First-principles data

formula	symmetry	functional	ΔHf [eV/atom]
Li6Cl5I	Cmmm	DFT (PBEsol)	-1.7